Computed values

Formula & Space group & System & Theory & Remark & Result \\
\hline
SiC & P63mc & Cl on C's site at the Si core of the basal 30° Shockley partial, 4H polytype, Burgers vector 1/3⟨1-100⟩, line along ⟨11-20⟩, glide plane (0001), core structure: glide set, with its core atoms paired along the line, one defect per 12.3 Å of line & DFT (r2SCAN) & this method missed its lab check in Si & defect–dislocation interaction energy at defect charge q = +3, with attraction counted as positive 1.01 eV; defect–dislocation interaction energy at defect charge q = +2, with attraction counted as positive 1.05 eV; defect–dislocation interaction energy at defect charge q = +1, with attraction counted as positive 1.45 eV; defect–dislocation interaction energy at defect charge q = 0, with attraction counted as positive 1.42 eV; defect–dislocation interaction energy at defect charge q = -1, with attraction counted as positive 1.42 eV \\
reactant complex of the gas-phase abstraction Rh(Me-amd)(CO)2 + O → Rh(CH3NC(CH2)NCH3)(CO)2 + OH & - & triplet; Me-amd: N,N'-dimethylacetamidinate & ωB97X-D3(BJ) & - & relative entropy at 298 K and 1 bar (vs. separated reactants) -127.6 J/(mol K); length of the additional Rh-O bond between the two reactants 2.10 angstrom; MBO of the extra Rh–O bond between the two reactants 0.81; Hirshfeld group charge Q of the atoms originating from the first reactant 0.34 e; Nα − Nβ on the first reactant fragment 0.75 \\